{"compound": "PrCo9Si4", "space_group": "I4/mcm", "method": "r2SCAN meta-GGA", "electrons per atom (filled shells, Pr 5d)": 2.4, "band centre from the Fermi level (filled shells, Pr 5d) [eV]": -3.02, "electrons per atom (filled shells, Co 3d)": 7.9, "band centre from the Fermi level (filled shells, Co 3d) [eV]": -2.37, "electrons per atom (filled shells, Si 3p)": 3.1, "band centre from the Fermi level (filled shells, Si 3p) [eV]": -4.32}
{"compound": "Ba2CdPoO6", "space_group": "Fm-3m", "method": "r2SCAN meta-GGA", "electrons per atom (filled shells, Ba 5p)": 5.9, "band centre from the valence band top (filled shells, Ba 5p) [eV]": -10.75, "electrons per atom (filled shells, Cd 4d)": 9.9, "band centre from the valence band top (filled shells, Cd 4d) [eV]": -6.32, "electrons per atom (filled shells, Po 6p)": 1.3, "band centre from the valence band top (filled shells, Po 6p) [eV]": -4.41}
{"compound": "InZnRbAs2", "space_group": "C2/m, monoclinic", "method": "r2SCAN+rVV10", "electrons per atom (filled shells, Rb 4p)": 6.0, "band centre from the valence band top (filled shells, Rb 4p) [eV]": -11.89, "electrons per atom (filled shells, Zn 3d)": 10, "band centre from the valence band top (filled shells, Zn 3d) [eV]": -7.17, "electrons per atom (filled shells, In 5s)": 1.1, "band centre from the valence band top (filled shells, In 5s) [eV]": -6.14}
{"compound": "RuIr3Ga4", "space_group": "Pmmm", "method": "r2SCAN meta-GGA", "electrons per atom (filled shells, Ga 4p)": 2.1, "band centre from the Fermi level (filled shells, Ga 4p) [eV]": -5.09}
{"compound": "Bi8Ni3La4", "space_group": "P-4m2, tetragonal", "method": "r2SCAN+rVV10", "electrons per atom (filled shells, La 5d)": 2.2, "electrons per atom (filled shells, La 4f)": 0.2, "band centre from the Fermi level (filled shells, La 4f) [eV]": -1.43, "electrons per atom (filled shells, Ni 3d)": 8.9, "band centre from the Fermi level (filled shells, Ni 3d) [eV]": -1.56, "electrons per atom (filled shells, Bi 6s)": 1.7}
{"compound": "Ga2Co2V3", "space_group": "R-3m, rhombohedral", "method": "r2SCAN meta-GGA", "electrons per atom (filled shells, Ga 4p)": 2.7, "band centre from the Fermi level (filled shells, Ga 4p) [eV]": -3.47}
{"compound": "CoFe4SiB2", "space_group": "I4/mcm, tetragonal", "method": "r2SCAN meta-GGA", "electrons per atom (filled shells, B 2p)": 2.8, "band centre from the Fermi level (filled shells, B 2p) [eV]": -5.02}
{"compound": "Al7Zn5", "space_group": "Pmm2, orthorhombic", "method": "r2SCAN meta-GGA", "electrons per atom (filled shells, Zn 3d)": 9.9, "band centre from the Fermi level (filled shells, Zn 3d) [eV]": -7.96, "electrons per atom (filled shells, Al 3p)": 2.5, "band centre from the Fermi level (filled shells, Al 3p) [eV]": -4.57}